According to RPBE//rev-vdW-DF2, c-CH2CH2CH2CH2CH2CH2/Rh(211) (remark: the same calculation in rev-vdW-DF2 missed its lab check) has a surface binding energy of the adsorbate, Eb (negative if bound) of 0.36 eV and a ΔE_form (ref. CH4(g) and H2(g)) of 5.07 eV. At the RPBE-D3//r²SCAN+rVV10 level, PH3 adsorbed on bare bixbyite In2O3(111) (coverage 0.56 per nm², intact) (remark: not checked against measurements; electrons probably enter the slab's conduction band, so it's sensitive to the cell and method; a lower structure may have been missed; a bond of the surface opens) shows an adsorption energy, negative when adsorption is favourable of -0.92 eV. According to HSE06-D3//r²SCAN+rVV10, B2H6 adsorbed on hydroxylated monoclinic ZrO2(-111) with 4.5 × 10¹⁴ bridging OH per cm² (adsorbed as the whole molecule, 0.75 per square nanometre) (remark: not checked against measurements; at best metastable, as a reacted form is lower in r2SCAN+rVV10) has an adsorption energy, negative when adsorption is favourable of -0.60 eV. According to ωB97M-V//r²SCAN+rVV10, atomic N adsorbed on hydroxylated bixbyite Y2O3(111), with 3.1 bridging OH per nm² (surface coverage 0.52 /nm²) (remark: not checked against measurements; a bond of the surface opens) has an adsorption energy, negative when adsorption is favourable of -1.85 eV and an adsorption energy with respect to 1/2 N2(g) of 3.16 eV.